monoclinic Al7BN8 [Cm], K dopant on a B site, atomically ordered alloy by DD-RSH-CAM => shortest K–N separation, defect charge +4 2.43 Å, displacement of K from the lattice site in charge state +4 1.06 Å, shortest K–N separation, defect charge +3 2.53 Å, displacement of K from the lattice site in charge state +3 0.93 Å, shortest K–N separation, defect charge +1 2.38 Å, displacement of K from the lattice site in charge state +1 0.10 Å